the reaction AlH2F* → AlHF* + H* on Ru(0001)
functional: harmonic transition-state theory on r2SCAN+rVV10//rev-vdW-DF2
remark: the same calculation in rev-vdW-DF2 missed its lab check on barriers
log10(k_rev/s⁻¹) at 300 °C, per site at unit coverages: 12.7
log10 of the fraction of gas-phase collisions with the surface that lead to reaction at 300 °C: 0.0

free pair of neutral helium and yttrium atoms, ΔE = E_pair − ΣE_atom, lowest electronic state identified
functional: scalar-relativistic ωB97M-V
remark: not checked against measurements
energy relative to the separated atoms at R = 0.3 Å: 706.1 eV
energy relative to the separated atoms at R = 0.35 Å: 511.2 eV
energy relative to the separated atoms at R = 0.4 Å: 377.7 eV
energy relative to the separated atoms at R = 0.45 Å: 281.9 eV
energy relative to the separated atoms at R = 0.5 Å: 212.3 eV
energy relative to the separated atoms at R = 0.6 Å: 125.0 eV